Calculated properties

Tl2BiF5 (space group Immm, orthorhombic) / DFT-r2SCAN / hull distance 50 meV/atom / E_coh 3.57 eV/atom / ρ 7.00 g/cm3 / formation energy with SOC -2.095 eV/atom
CaMg3SiN4 (space group I41/a, tetragonal) / DFT-r2SCAN / calculated smallest valence-to-conduction band separation at the same k-point 3.27 eV
Ta2Ni3Zn (space group P63/mmc, hexagonal) / DFT-r2SCAN / product of resistivity and electron mean free path along the least favourable axis 16.8 ×10⁻¹⁶ Ω m² / degree of spin polarization of the current -7 %
Cs3AsTe3 (space group C2/m, monoclinic) / r²SCAN+rVV10 / hull distance 60 meV/atom / E_coh 2.74 eV/atom / ρ 4.09 g/cm3 / formation energy with SOC -0.889 eV/atom
LaTiSbO6 (space group P312, trigonal) / DFT-r2SCAN / G 56.6 GPa / modulus of elasticity 150 GPa / Poisson's coefficient ν 0.33 / ρ 5.48 g/cm3 / inverse volume compressibility 140 GPa / universal elastic anisotropy (AU) 1.0
FeAl6Si2 (space group P-62m) / DFT-r2SCAN / C11 205 GPa / C12 75.1 GPa / C13 53.5 GPa / C33 157 GPa / C44 63.9 GPa
Ca2Ti2SnO8 (space group C2/m, monoclinic) / DFT-r2SCAN / average volume per atom 12.9 Å3/atom
Fe3S4 (space group P-1) / DFT-HSE06 / calculated band gap 0.00 eV
cubic antifluorite K2IrCl6 / DFT-HSE06 / calculated band gap 0.88 eV
PdPtGe2 (space group P21/m, monoclinic) / DFT-r2SCAN / reflectivity at 450 nm 50 % / reflectivity at 550 nm 54 % / reflectivity at 633 nm 51 % / reflectivity at 650 nm 51 %
Nb2S3 (space group C2/m, monoclinic) / DFT-r2SCAN / C46 -35.2 GPa
arsenic(III) selenide (space group P-31c, trigonal) / r²SCAN+rVV10 / ε2 at 0.5 eV excluding the intraband (Drude) term 7.5 / ε2 at 0.75 eV excluding the intraband (Drude) term 14 / ε2 at 1 eV excluding the intraband (Drude) term 14 / ε2 at 1.25 eV excluding the intraband (Drude) term 25 / ε2 at 1.5 eV excluding the intraband (Drude) term 23 / ε2 at 2 eV excluding the intraband (Drude) term 34